{"formula": "TaMoN", "sg": "P4/nmm", "case": "Se_{N}, 25% Se", "xc": "r²SCAN+SOC", "near-Fermi-level density of states (DOS, window half-width ≈ 0.4 eV) [states/eV per atom]": 0.289}
{"formula": "beta-AgAlO2", "case": "(100)-oriented surface, 8.0 Å film", "xc": "HSE06", "ionization potential [eV]": 6.16}
{"formula": "Y2Cu2O5", "sg": "C2/m", "case": "(100)-oriented surface, 11.5 Å film", "xc": "r2SCAN", "work function Φ [eV]": 4.86}
{"formula": "Ta2W2Mo", "sg": "R-3m", "case": "(0001)-oriented surface, 13.7 Å film", "xc": "PBEsol", "theoretical band gap [eV]": 0.00}